Calculated properties

MoBaO4 (Pnma) by DFT-r2SCAN → conduction-band effective mass 6.50 m0
low-temperature TiNaSi2O6 pyroxene by r2SCAN+U → conduction-band effective mass 19.00 m0
DyO2H2Cl (P2_1/m) by r2SCAN+rVV10 → conduction-band effective mass 0.96 m0
Na3NO4 (Pbca) by DFT-r2SCAN → conduction-band effective mass 0.54 m0
CrAlMgO4 spinel (Imma) by r2SCAN+U → conduction-band effective mass 1.60 m0
NpCaK2Se4 (P2/m) by r2SCAN+rVV10 → conduction-band effective mass 5.60 m0
Ca4VF10 (C2/m) by r2SCAN+U → conduction-band effective mass 6.30 m0
ZrCaGeO5 (P-1) by DFT-r2SCAN → conduction-band effective mass 0.58 m0
Cs2Hg2MnCl4 (I4/mmm) by r2SCAN+rVV10 → conduction-band effective mass 0.45 m0
Na3Fe(NH3)(CN)5·7H2O (P-1) by r2SCAN+rVV10 → conduction-band effective mass 6.90 m0
Cs5AgBr4 (I4/mmm) by r2SCAN+rVV10 → conduction-band effective mass 0.45 m0
Ag2H3F6 (C2/c) by DFT-r2SCAN → conduction-band effective mass 9.60 m0
C10H9Cl2N3Zn (P-1) by r2SCAN+rVV10 → conduction-band effective mass 8.20 m0
Sr4SbPO (I4mm) by r2SCAN+rVV10 → conduction-band effective mass 0.30 m0
SnPtF6 (C2/m) by r2SCAN+rVV10 → conduction-band effective mass 2.40 m0
NiFr2Br5 (I4mm) by r2SCAN+U+rVV10 → conduction-band effective mass 2.60 m0
Sr2SnBiAs (P21/m) by r2SCAN+rVV10 → conduction-band effective mass 0.16 m0
Rb2CsAsS4 (I-42m) by r2SCAN+rVV10 → conduction-band effective mass 0.99 m0
AgK4Rb3Br8 (C2/m) by r2SCAN+rVV10 → conduction-band effective mass 0.43 m0
MgCs3Br5 (I4/mcm) by r2SCAN+rVV10 → conduction-band effective mass 0.36 m0
Re2MgSr4O12 (R-3m) by DFT-r2SCAN → conduction-band effective mass 1.70 m0
C2H2O4Pb (P2_12_12_1) by r2SCAN+rVV10 → conduction-band effective mass 7.70 m0
Y3CmV4O16 (C222) by DFT-r2SCAN → conduction-band effective mass 1.20 m0
SnSiF6 (Fm-3m) by DFT-r2SCAN → conduction-band effective mass 0.80 m0
C11H20AuClN2 (C2/c) by r2SCAN+rVV10 → conduction-band effective mass 14.00 m0
SnAg2CaS4 (I-42m) by r2SCAN+rVV10 → conduction-band effective mass 0.28 m0
RhFeF6 (R-3) by r2SCAN+U → conduction-band effective mass 1.80 m0
Na2MnGeO4 (Pc) by r2SCAN+U → conduction-band effective mass 0.42 m0
NiAs2F12 (P-1) by r2SCAN+U+rVV10 → conduction-band effective mass 10.00 m0
Cs2BeBr4 (P21/m) by r2SCAN+rVV10 → conduction-band effective mass 0.36 m0
RhPS (Pca2_1) by DFT-r2SCAN → conduction-band effective mass 0.61 m0
ScPSe2S2 (P-1) by r2SCAN+rVV10 → conduction-band effective mass 0.99 m0